{"formula": "bare Cu(111)", "case": "reaction Ru(EtCp)2 → C14H17Ru* + H* (by C-H scission; Ru(EtCp)2 = bis(ethylcyclopentadienyl)ruthenium) at a full inhibitor layer of butanoic acid (bound by nPrCOOH → C4H7O2* + ½ H2; 6.1 per nm²), less one molecule per cell,, 1.48 nm² cell", "xc": "optB88-vdW//r2SCAN+rVV10", "remark": "not checked against measurements; the inhibitors move aside, over an unknown barrier", "adsorbed-product state energy with respect to the isolated reactants [eV]": 1.23}